Calculated properties

1. V2CGa (R-3m): HSE06 hybrid DFT lowest optical phonon at the zone centre (negative if imaginary) 130.0 cm⁻¹
2. Mg₂Pb₃S₅ (R3̄m): r2SCAN meta-GGA formation energy -1.02 eV/atom
3. Fr2TlInBr6 (Fm-3m): r2SCAN+SOC calculated band gap 2.00 eV
4. Ga₃IrY₂ (Cm): DFT (PBEsol) longitudinal speed of sound in a polycrystal 4.412 km/s, transverse speed of sound in a polycrystal 2.366 km/s, elastic Debye temperature 293.8 K
5. In₅NP₄ (R3m), +3% uniaxial strain along [0001], other dimensions held: SevenNet-0 (machine-learned potential) energy relative to the unstrained cell 6.650 meV/atom, uniaxial stress, positive in tension 2.852 GPa
6. AlLiSe₄Zn₂ (I4̄): r2SCAN meta-GGA volume 22.7 Å³/atom
7. AuLa₃S₆ (P1̄): PET-OMat-S (machine-learned potential) (remark: without LO-TO splitting) highest zone-center phonon frequency 328 cm-1
8. L12 FePd₃, at 10 GPa: MACE-MPA-0 (machine-learned potential) volume 14.1 Å³/atom
9. In2Al3As5 (I-4m2): HSE06 hybrid DFT calculated smallest direct gap 1.596 eV
10. NSbTe (P2₁/c), +2% biaxial strain in the (001) plane: HSE06+D3(BJ) calculated smallest direct gap 1.308 eV, mean in-plane stress, positive in tension 0.123 GPa
11. Al₆N₅P (P31m): PET-OMAD-S (machine-learned potential) volume 11.7 Å³/atom
12. Pd3Zn (Pm-3m), -1.5% biaxial strain in the (001) plane: PET-OMAD-S (machine-learned potential) energy relative to the unstrained cell 1.398 meV/atom, mean in-plane stress, positive in tension -1.071 GPa